DFT results

At the HSE06 ΔSCF on r2SCAN+rVV10 geometries level, a surface Y atom (bonded to 5 O, and to F of the adsorbate; 0.9 Å below the adsorbate-free surface's top heavy atom; one of 2 alike) beside reacted MoF6 (split into F5Mo (on O and Y) and F (on Y)) on bare (111) surface of cubic bixbyite Y₂O₃ (coverage 0.52 per nm²) (remark: its lab check passed, but had no case like this; its calibration, in a metal, may not carry over; other products may be lower; less sure for a transition metal in a compound) shows an Y 3d5/2 binding energy (referenced to the vacuum level of the adsorbate-free surface, calibrated to one measured line) of 161.24 eV.